{"formula": "Ga-Zn-O in the amorphous phase (Ga:Zn at. ratio 5:1)", "case": "Ga atom (neighbours O at 1.84, 1.87, 1.91, 1.97 and 2.08 Å; nearest metal Ga at 2.89 Å; 4.48 Å from the defect) at an O vacancy (charge +1; the missing O was bonded to 1 Ga and 2 Zn; nearest metals Ga at 1.9 Å, Zn at 2.3 Å, Zn at 2.5 Å, Ga at 3.3 Å and Ga at 3.5 Å)", "xc": "r²SCAN", "remark": "a learned potential made the glass; this form is never the stable one in HSE06", "net s spin on the atom (in its PAW sphere) [electrons]": 0.002, "net p spin on the atom (in its PAW sphere) [electrons]": 0.002, "net d spin on the atom (in its PAW sphere) [electrons]": 0.001}